DFT results

Formula, Case, Theory, Remark, Oxygen-17 quadrupolar coupling C_Q [MHz]
amorphous InGaZnO4 quenched at 270 K/ps, "O atom (bonded to 1 In, 1 Ga and 2 Zn; 3.64 Å from the defect) at interstitial H (charge +1; as a hydroxyl; nearest metals Ga at 2.4 Å, In at 2.6 Å, In at 2.8 Å, Zn at 2.9 Å and Ga at 3.1 Å)", LAK on r2SCAN geometries, such values missed their lab check; a learned potential made the glass, 3.98